{"compound": "palladium tin arsenide (Pd5SnAs)", "space_group": "#123", "method": "r2SCAN+D3(BJ)-ATM", "volume [Å³ per atom]": 16.1}
{"compound": "ordered Sr0.8Ba0.2Te", "space_group": "#139", "method": "mBEEF", "volume [Å³ per atom]": 39.8}
{"compound": "ordered Mg0.8Zn0.2S", "space_group": "#119", "method": "PBEsol", "lowest zone-center optical phonon frequency (negative if imaginary) [cm⁻¹]": 56.61, "ε_∞ (isotropic average)": 4.459, "lattice thermal conductivity at 300 K, averaged over x, y and z [W m-1 K-1]": 13.86, "κ_L perpendicular to c at 300 K [W m-1 K-1]": 16.44, "directionally averaged lattice thermal conductivity at 300 K without isotope scattering [W m-1 K-1]": 14.38, "zero-frequency electronic refractive index (directional average)": 2.111}
{"compound": "LiLuC2O6", "space_group": "R-3", "system": "+0.8% uniaxial strain along [0001]", "method": "WC", "theoretical band-gap energy [eV]": 4.39}
{"compound": "ZrTeS4", "space_group": "#10", "method": "r2SCAN+D3(BJ)", "E_f [eV per atom]": -0.92}
{"compound": "Li2NaAsBr6", "space_group": "#148", "method": "r2SCAN0", "theoretical smallest direct gap [eV]": 4.837}
{"compound": "Rh-Au compound RhAu3", "space_group": "#221", "method": "PBEsol", "E_f [eV per atom]": 0.16}
{"compound": "hafnium tin oxide (HfSnO4)", "space_group": "#14", "method": "HSE06", "theoretical smallest direct gap [eV]": 4.379}